Computed values

We ran DFT-PBEsol on Co2Ni2Sn6Y [Fmm2, no. 42] and found that its E_f is -0.34 eV atom⁻¹.
We ran DFT-PBEsol on Se5TeZn6 [P31m, no. 157] and found that its E_f is -0.61 eV atom⁻¹.
We ran DFT-r2SCAN on Mn3Ni2Re3Si8Y4 [I-42m, no. 121] and found that its E_f is -0.67 eV atom⁻¹.
We ran mBEEF on Ag8In5Ni [Amm2, no. 38] (remark: doubtful: it includes the strain energy of another functional's geometry) and found that its E_f is -0.02 eV atom⁻¹.
We ran DFT-r2SCAN on Ag7HgSc2Y2 [P1, no. 1] (remark: doubtful: it includes the strain energy of another functional's geometry) and found that its E_f is -0.32 eV atom⁻¹.
We ran PET-MAD-S 1.6 (machine-learned potential) on GaMg4Sn5 [P4/mmm, no. 123] and found that its E_f is -0.04 eV atom⁻¹.
When ordered Hf0.5Ti0.5GeO4 [Imm2, no. 44] is calculated with DFT-PBEsol, the E_f is -2.46 eV atom⁻¹.
We ran DFT-HSE06 on AuBa3 [R-3m, no. 166] (remark: doubtful: it includes the strain energy of another functional's geometry) and found that its E_f is -0.35 eV atom⁻¹.
We ran DFT-PBEsol on MgSb2 [Cmce, no. 64] and found that its E_f is -0.12 eV atom⁻¹.
When ordered Zn0.25Cd0.75S0.25Se0.5Te0.25 [Amm2, no. 38] is calculated with PET-OMAD-S (machine-learned potential), the E_f is -0.50 eV atom⁻¹.
We ran MACE-MPA-0 (machine-learned potential) on VCr7Fe [Fmm2] and found that its E_f is 0.03 eV atom⁻¹.
When Ga2In2IrSr [Pmma, no. 51] is calculated with DFT-PBEsol, the E_f is -0.49 eV atom⁻¹.